Calculated properties

Sr3B2S6 (C2/c, #15), B-on-S antisite defect, Wyck. 8f, x/a = 0.22, y/b = 0.31, z/c = 0.78 / r²SCAN with HSE06 band edges (remark: further charges may be stable) / acceptor ionization energy (0/1-): 2.63 eV / trap depth Ec − Et (0/1-): 0.67 eV / trap level Et − Ev (1-/2-): 3.28 eV / trap depth Ec − Et (1-/2-): 0.02 eV